Computed values

G0W0@ωB97X-D3(BJ)//ωB97X-D3(BJ) gives gaseous InCl2(SMe) (name: dichloro(methanethiolato)indium) a binding energy of occupied level 1 (counted from the highest, with levels of like energy grouped) of 9.9 eV.
DD-r2SCAN gives the Ni(i) defect in m-HfO2 (spin magnetic moments of 1 and 0 μB in charge states +3 and +2, respectively) (remark: the host also self-traps holes; such values missed their lab check) a vertical emission energy if radiative (hole capture at charge +2) of 0.22 eV and a vertical photoionization energy (hole release from charge +3) of 2.02 eV.
optB86b-vdW gives a 3-layer stack of H-MoTe2 in AbA BcB CbC stacking (site letters run upward through the stack, cations lowercase and anions uppercase) (remark: not checked against measurements; sensitive to the choice of valence shells) an interlayer binding energy (per interface) of 25.47 meV/Å².
harmonic transition-state theory on optB88-vdW//rev-vdW-DF2 gives the reaction RhCl(CO)2* → Rh(CO)2* + Cl* on Rh(211) precovered with 7.5 NH per nm² (1.07 nm² cell) (remark: the same calculation in rev-vdW-DF2 missed its lab check on clean surfaces' barriers; the layer rearranges into a higher form than its reference, and a lower one may exist; may be too fast, as any rise to the separated fragments isn't counted) a log10 of the reaction probability per collision from the gas (300 °C, if the layer doesn't block it) of 0.0.
r2SCAN ΔSCF on r2SCAN+rVV10 geometries predicts that a surface Zn atom (bonded to 3 O, and to O of the adsorbate; 1.2 Å below the adsorbate-free surface's top heavy atom; one of 2 alike) beside intact adsorbed HCOOH on hydroxylated wurtzite ZnO(0001), with 5.6 bridging OH per nm² (coverage 0.92 per nm²) (remark: the slab has an unscreened polarization field; at best metastable, as a reacted form is lower; a bond of the surface opens) has a final-state (screening) part of the Zn 2p3/2 shift (relative to the substrate's own line) of 0.26 eV.
r2SCAN meta-GGA gives a Zn atom (bonded to 4 O and 1 H; to 5 O without the defect; 2.00 Å from the defect) at an O vacancy holding one H (charge -1; as H on metal; the missing O was bonded to 2 Ga and 1 Zn; nearest metals Ga at 1.7 Å, Zn at 2.0 Å, Ga at 2.5 Å, Zn at 3.0 Å and Ga at 3.1 Å) in a-GaZnO (Ga:Zn = 2:1) (remark: such values missed their lab check; a learned potential made the glass; metals trap two of the electrons) a quadrupole coupling C_Q of ⁶⁷Zn of 32.8 MHz and a field-gradient asymmetry η of 0.51.
LDA on r2SCAN+rVV10 geometries gives a free-standing (-111) film of 6 cation layers cut from monoclinic (P21/c) HfO2 (with 2 H2O taken up on each face, doped with 1 La for Hf and 1 interstitial H per 44 Å² cell, dopants in the second cation layer) (remark: the same calculation in r2SCAN+rVV10 missed its lab check) a segregation energy from the film's middle (negative if favorable) of -0.156 eV per La.
optB88-vdW//rev-vdW-DF2 predicts that Cl* on Si-terminated NbSi2(10-12) with SiCl* preadsorbed at a coverage of 3.9 nm⁻² (surface cell area 1.53 nm²) (remark: the same calculation in rev-vdW-DF2 missed its lab check on clean surfaces) has an adsorption energy (negative if bound) of -3.28 eV and a change in adsorption energy from the clean surface (positive if weaker) of 0.39 eV.
HSE06//r2SCAN+rVV10 predicts that the reaction H(surface) + 1/2 I2(g) → I(surface) + 1/2 H2(g) on 4H-SiC(000-1), with one H on each top C atom, after replacing 9.2 H per nm² by I (0.98 nm² cell) (remark: r2SCAN+rVV10 missed its lab check on metals; on the hexagonally stacked one of this polytype's two terraces; this coverage is unstable against its neighbours, or a lower structure was missed) has a mean reaction energy (from zero up to this coverage) of 1.97 eV.
HSE06 hybrid DFT predicts that the Au(Zr) defect in m-ZrO2 (charge -2, spin 1/2, about C1 symmetry, nucleus: O with 3 Zr at 2.15 to 2.22 Å and 1 Au at 2.22 Å, 2.22 Å from the atom with the most spin) has a net p spin on the atom (in its PAW sphere) of 0.105 electrons.
r2SCAN ΔSCF on HSE06 geometries predicts that a Si atom (bonded to 1 H at 1.48 Å, 1 N at 1.71 Å and 2 Si at 2.32 to 2.33 Å; bonded to the added H; 1.3 Å into the Si from the interface) at interstitial H (charge +1; 0.1 Å into the Si from the interface) in a stack of Si4O5N2-covered Si(001) (remark: atoms' shifts narrowly missed their lab check; one small model of the interface; includes a wider rearrangement of the stack; atoms move off their sites; the frozen core made Si's shifts 12% too large in test molecules) has a core-level Si 2p binding-energy shift (relative to the same atom without the defect) of -0.63 eV.
RPBE//rev-vdW-DF2 predicts that the reaction Co(iPr-amd)2* → Co(CH3CH(CH3)NC(CH3)NC(CH3)CH3)(iPr-amd)* + H* on Co/Si-terminated CoSi(100) precovered with 5.1 Cl per nm² (1.56 nm² cell, iPr-amd: N,N'-diisopropylacetamidinate) (remark: any barrier to entering the layer is left out; may be bound too weakly, as this method favours another spin) has an energy of the transition state relative to the gas-phase reactant of 2.32 eV.